Calculated properties

| Crystal | Symmetry | System | Theory | Remark | Result |
|---|---|---|---|---|---|
| the gas-phase dissociative electron attachment e⁻ + SiMe2(NH2)2 → SiMe(NH2)2 + CH3⁻ | - | - | ωB97M-V//ωB97X-D3(BJ) | not checked against measurements | 0 K thermochemical threshold energy 3.98 eV |
| Si<sub>0.5</sub>Ge<sub>0.5</sub>(100)(2×1) surface with one hydrogen atom bonded to each end of every dimer | - | Ga atom (in C2H6Ga; bonded to 2 C, and to Ge of the surface) of reacted GaMe3 (split into C2H6Ga (on Ge) and CH3 (on Si)), coverage = 0.82/nm2 | r2SCAN ΔSCF on r2SCAN+rVV10 geometries | not checked against measurements; one random arrangement of the alloy; other products may be lower | ΔE<sub>B</sub>(Ga 2p3/2) with Ga bonded to 3 C in gas-phase GaMe3 as zero -1.13 eV; initial-state part of the Ga 2p3/2 shift (relative to Ga bonded to 3 C in gaseous GaMe3) 0.99 eV; final-state (screening) part of the Ga 2p3/2 shift (relative to Ga bonded to 3 C in gaseous GaMe3) -2.12 eV |
| amorphous Si<sub>3</sub>N<sub>4</sub> with surface densities of 4.3 NH<sub>2</sub> and 4.3 NH per nm² | - | reaction N-H* + Ru(tmm)(CO)3 → N-Ru(CO)3(tmm·H)* (Ru(tmm)(CO)3 = tricarbonyl(trimethylenemethane)ruthenium) at a full inhibitor layer of benzotriazole (bound by benzotriazole + NH2* → C6H4N3* + NH3; 3.4 per nm²), simulation cell cross-section 1.16 nm² | r2SCAN+rVV10 | not checked against measurements; its edge-sharing tetrahedra may be unusually reactive; one patch of a glass that a learned potential made; the slab has a lower form | ΔE, separated reactants → adsorbed products 1.74 eV |
| bare Co(0001) surface | - | O atom (bonded to C, and to 3 Co of the surface) of intact adsorbed MeCHO, coverage = 1.19/nm2 | RPBE ΔSCF on r2SCAN+rVV10 geometries | - | binding energy E<sub>b</sub> of the oxygen 1s level with respect to the Fermi energy after calibration to one experimental line 531.44 eV |
| CH<sub>2</sub>CH(ads) → CH<sub>2</sub>C(ads) + H(ads) on Si-terminated C54-phase TiSi<sub>2</sub>(111) | - | - | optB88-vdW//rev-vdW-DF2 | not checked against measurements | ΔE<sub>rxn</sub> (species adsorbed separately) 0.30 eV |
| gas-phase reaction PH2(NEt2) → PH2(NHEt) + C2H4 | - | - | CCSD(T)//PBE0-D3(BJ) | not checked against measurements | ΔH^‡(298 K), single step 283.4 kJ mol⁻¹ |
| a-MoO<sub>3</sub> surface (4.1 OH nm⁻²) representing the native oxide of molybdenum | - | reaction MoOF4 → MoOF3* + F*, 1.46 nm² supercell, gas pressure 10 Pa | transition-state theory on HSE06-D3(BJ)//r2SCAN+rVV10 | r2SCAN+rVV10 missed its lab check on sticking probabilities; from a constrained structure, not a true saddle; one patch of a glass that a learned potential made; the product can fall back, so it assumes a further step that takes 1 s; with estimated vibrations | lg(r<sub>net</sub> / s⁻¹) per site, competing pathways excluded, T = 150 °C -5.5; lg(r<sub>net</sub> / s⁻¹) per site, competing pathways excluded, T = 250 °C -6.5; lg(r<sub>net</sub> / s⁻¹) per site, competing pathways excluded, T = 350 °C -7.6; lg(r<sub>net</sub> / s⁻¹) per site, competing pathways excluded, T = 450 °C -8.3 |
| single gas-phase pair of neutral He and Au atoms | - | state: lowest found, energy reference: free atoms | scalar-relativistic LDA | not checked against measurements | pair interaction energy at an interatomic distance of 2.4 Å 0.018 eV; pair interaction energy at an interatomic distance of 2.6 Å -0.012 eV; pair interaction energy at an interatomic distance of 2.8 Å -0.024 eV |
| the gas-phase dissociative electron attachment e⁻ + SiMe2(NMe2) → SiMe(NMe2) + CH3⁻ | - | - | CCSD(T)//ωB97X-D3(BJ) | not checked against measurements | 0 K thermochemical threshold energy 1.93 eV |
| Co(CO)<sub>3</sub>(NO) adsorbate on a bare α-Al<sub>2</sub>O<sub>3</sub>(0001) slab | - | molecularly adsorbed at 0.73 per nm² | HSE06-D3//r2SCAN+rVV10 | not checked against measurements; a bond of the surface opens | adsorption energy, defined as E(adsorbate/surface) − E(surface) − E(free adsorbate) -1.23 eV |
| La-doped monoclinic HfO<sub>2</sub> (P21/c) with La on 6.25% of cation sites and charge-compensating vacancies on 1.56% of O sites | - | in-plane cell vectors of the polar phase's (001) plane scaled by -1% biaxial strain, own orientation of lowest energy, one special quasi-random Hf<sub>30</sub>La<sub>2</sub>O<sub>63</sub> cell | r2SCAN+rVV10 | not checked against measurements | min(a<sub>pc</sub>, b<sub>pc</sub>, c<sub>pc</sub>) 4.993 Å; pseudocubic lattice parameter b<sub>pc</sub>, with a<sub>pc</sub> ≤ b<sub>pc</sub> ≤ c<sub>pc</sub> 5.211 Å; longest cell edge in the pseudocubic setting 5.300 Å |
| Hf<sub>0.5</sub>Zr<sub>0.5</sub>O<sub>2</sub>, tetragonal, S.G. P42/nmc, cation sites 12.5% Sc and 12.5% Nb | - | cell and ions relaxed to zero stress, single Hf<sub>12</sub>Zr<sub>12</sub>Sc<sub>4</sub>Nb<sub>4</sub>O<sub>64</sub> SQS cell | HSE06 on r2SCAN+rVV10 geometries | not checked against measurements | highest occupied state relative to that of the ferroelectric Pca2_1 phase (anion alignment) -0.19 eV; ΔE<sub>CBM</sub> vs polar Pca21 phase (anion alignment) 0.15 eV |
| InGaZnO<sub>4</sub> (amorphous, low density, 5.53 g/cm³) | - | O atom (bonded to 2 Ga and 1 Zn; 3.72 Å from the defect) at an O vacancy (charge +2; the missing O was bonded to 1 In, 1 Ga and 1 Zn; nearest metals Ga at 2.0 Å, Zn at 2.1 Å, In at 2.3 Å, Ga at 2.6 Å and Ga at 3.3 Å) | r2SCAN | such values missed their lab check; a learned potential made the glass; includes a lasting rearrangement of the glass | ¹⁷O quadrupolar coupling constant C_Q 5.28 MHz; EFG asymmetry parameter η 0.68 |
| proton dissociation step [Ir(NH<sub>3</sub>)(H<sub>2</sub>O)<sub>5</sub>]^3+ <=> [Ir(NH<sub>3</sub>)(OH)(H<sub>2</sub>O)<sub>4</sub>]^2+ + H^+ in water | - | - | r2SCAN-D4/SMD//B3LYP-D4 with 12 explicit outer waters | the same calculation in ωB97M-V/SMD missed its lab check; the method's mean absolute error on like measurements is 2.6 log units | pKa value at 25 °C 2.1 |
| c-silicon | - | Re<sub>Si</sub>, net spin moment: 1 μB for charge 0, 0 μB for charge -1 | DD-r2SCAN | from an extrapolated curve; such barriers missed their lab check, and real ones can be far lower | height of the crossing point above the initial-state minimum in the configuration coordinate diagram, hole capture at q = -1 0.81 eV |
| the gas-phase reaction Ir(C5Me5)(CO)2 + H2 → IrH(CO)2 + C5Me5H | - | - | r2SCAN-D4//PBE0-D3(BJ) | not checked against measurements | 298 K reaction enthalpy 211.5 kJ mol⁻¹ |
| L12 CuAu<sub>3</sub> | - | crystal structure from r2SCAN | r2SCAN+SOC | - | average carrier speed at the Fermi level 10.6 ×10⁵ m/s |
| w-GaN:(Zn,O) with Zn substituting 2.08% of cations and O substituting 2.08% of anions | - | cell and ions relaxed to zero stress, single Ga<sub>47</sub>ZnN<sub>47</sub>O SQS cell | r2SCAN+rVV10 | - | volume per cation site 22.64 Å³; c/a axial ratio 1.629; internal parameter u averaged over the cell 0.3766 |
| Gd-substituted wurtzite AlN (41.7% cation-site substitution) | - | cell and ions relaxed to zero stress, single Al<sub>28</sub>Gd<sub>20</sub>N<sub>48</sub> SQS cell | PBEsol | the same calculation in HSE06 missed its lab check; 4f levels left out | theoretical electronic band gap (counting any defect levels) 2.2 eV |
| monoclinic HfO2 | P21/c | Si migration by the vacancy mechanism, path: the lowest for long-range travel along one line, on Hf's site, paired with a vacancy of Hf, charge -4 | r2SCAN | a rival form or path lies close; it may have changed its form; not checked against measurements | hopping barrier for (001) biaxial strain of -2% 4.452 eV |
| aqueous oxidation of the Si-Si bond of SiH2(OH)-Si(GeH3)3 (a cluster model of SiGe) by HO2⁻ | - | 3 extra explicit H2O, [etchant] = 1 M, multistep oxidation pathway | PBE0-D3(BJ)/SMD//B3LYP-D4 | this method missed its lab check | G(reactant complex) − G(separated reactants) at 25 °C -14.6 kJ mol⁻¹; Gibbs free energy of the first transition state (Si-O bond formation) relative to the separated reactants at 25 °C 23.0 kJ mol⁻¹; G(adduct intermediate) − G(separated reactants) at 25 °C 1.8 kJ mol⁻¹; free energy of the second transition state (Si–O bond forming, Si–Si and O–O bonds breaking, hydrogen transfer) with respect to the isolated reactants at 25 °C 5.0 kJ mol⁻¹; Gibbs free energy of the product complex relative to the separated reactants at 25 °C -490.9 kJ mol⁻¹ |
| [TeO(HO<sub>2</sub>)(OH)<sub>4</sub>]⁻ dissolved in water | - | octahedral, singlet, ligand bound by 1 O, protonated at O; ligand, in any protonation state: peroxide | ωB97M-V/SMD//B3LYP-D4 with no outer waters | - | E(HOMO) -10.205 eV; LUMO eigenvalue (state may have diffuse character) -0.131 eV; solvation energy ΔE<sub>solv</sub> in implicit solvent -333.8 kJ mol⁻¹; dipole moment about the center of mass 11.29 D |
| an extra F atom in amorphous Ti35Al15N50 | - | in one cell, at the highest saddle of the easiest endless path, with nearby atoms Ti 2.00, Al 2.27, N 2.28 Å away, without zero-point energy | RPBE on rescaled r2SCAN geometries | not checked against measurements; a most stable site has a host atom moved to another place, and a lower one may have been missed; for H in metallic glasses such barriers are mostly above the measured ones; a learned potential made the glass | energy barrier to diffusion E<sub>diff</sub> 2.35 eV |
| the asymmetric 70° grain boundary (10 -6 -4 1)/(8 -6 -2 -9) in hcp Ru | - | - | PBEsol | not checked against measurements | grain-boundary energy γ<sub>GB</sub> 2.35 J m⁻² |
| 3C-silicon carbide | - | Ga<sub>Si</sub>, in the q = -1 charge state | HSE06 | - | on-site IFC of Ga (isotropic) 19.2 eV/Å² |
| the reaction CO* → C* + O* on Al/Ni-terminated NiAl(110) | - | - | harmonic transition-state theory on optB88-vdW//rev-vdW-DF2 | the same calculation in rev-vdW-DF2 missed its lab check on barriers | log10(k<sub>f</sub>/s⁻¹) at 200 °C -4.0; log10(k<sub>f</sub>/s⁻¹) at 300 °C -1.3; log10(k<sub>f</sub>/s⁻¹) at 400 °C 0.7; 300 °C reverse rate constant per site at unit coverages, log10(k/s⁻¹) -3.3; reactive sticking coefficient at 300 °C (log10) -6.6 |
| 4-layer stack of WSi2N4 in AbBcBbA BcCaCcB AbBcBbA BcCaCcB stacking | - | stacking sequence read from the bottom up, capital letters denote anions | LDA | not checked against measurements | lattice constant (fixed at the monolayer value) 2.885 Å; ΔV (top vacuum − bottom vacuum) 139.7 mV; out-of-plane polarization P_2D (positive upward) 1.237 pC/m |
| a-TiO<sub>2</sub> with a surface OH coverage of 4.1 per nm² | - | reaction [C2H3O2]* + Ru(tmm)(CO)3 → [C2H3O2]Ru(tmm)(CO)2* + CO (Ru(tmm)(CO)3 = tricarbonyl(trimethylenemethane)ruthenium) at a full inhibitor layer of acetic acid (bound by AcOH + OH* → C2H3O2* + H2O; 4.1 per nm²), less one molecule per cell,, 1.46 nm² supercell, gas pressure 10 Pa | transition-state theory on rev-vdW-DF2//r2SCAN+rVV10 | not checked against measurements; an unconfirmed saddle; one patch of a glass that a learned potential made; with estimated vibrations | lg(r<sub>net</sub> / s⁻¹) per site, competing pathways excluded, T = 150 °C -17.2; lg(r<sub>net</sub> / s⁻¹) per site, competing pathways excluded, T = 250 °C -14.2; lg(r<sub>net</sub> / s⁻¹) per site, competing pathways excluded, T = 350 °C -12.1 |
| wurtzite GaN doped with 50% Sc on the cation sites, with the dopants aligned in continuous columns along the c axis | - | Ga<sub>24</sub>Sc<sub>24</sub>N<sub>48</sub> periodic cell, no epitaxial constraint, relaxed lattice, free of domain walls | HSE06 | the same calculation in r2SCAN+rVV10 missed its lab check | piezoelectric coefficient d<sub>33</sub> 23.4 pm/V; piezoelectric coefficient d<sub>31</sub> -8.4 pm/V; piezoelectric coefficient d<sub>15</sub> -2.4 pm/V; d33,f (clamped film, along c) 11.78 pm/V |
| beta-gallium(III) oxide | - | V<sub>O</sub>, charge 0, on the O site with 3 Ga at 1.84 to 1.94 Å, atom: Ga with 3 O at 1.88 to 1.93 Å and 1 Ga at 2.51 Å, 1.6 Å from the defect | r2SCAN ΔSCF | such values missed their lab check, which had only other elements | Ga 2p XPS chemical shift vs. the equivalent site in the defect-free crystal -0.41 eV; Ga 2p BE shift referenced to the mean over Ga sites in the pristine host -0.36 eV; initial-state term of ΔE<sub>B</sub>(Ga 2p) (defective minus perfect crystal, same site) 0.07 eV; final-state contribution to the Ga 2p core-level shift relative to the same site in the perfect crystal -0.48 eV |
| gaseous RuBr⁻ | - | anion of: ruthenium monobromide | ωB97M-V//ωB97X-D3(BJ) | - | GS spin multiplicity 5 |
| freestanding (111)-oriented film of cubic ZrO<sub>2</sub> (P-43m, 5 cation layers thick) | - | 4 H<sub>2</sub>O(ads) per side per cell, cell area 45 Å² | r2SCAN+rVV10 | not checked against measurements | parent-crystal ΔE vs. bulk monoclinic (P21/c) 88.4 meV per cation |